First-principles data

Crystal, Case, Method, Bader charge of Rh (ground state) [e], "Bader charge of Rh (with the core hole, counting its charge) [e]"
adsorbate-free Rh (111) facet, "surface Rh atom (bonded to 9 Rh, and to C and Al of the adsorbate; 0.2 Å above the adsorbate-free surface's top heavy atom; one of 2 alike) beside intact adsorbed AlMe3, surface coverage 1.01 nm⁻²", r²SCAN on r²SCAN+rVV10 geometries, -0.18, -0.24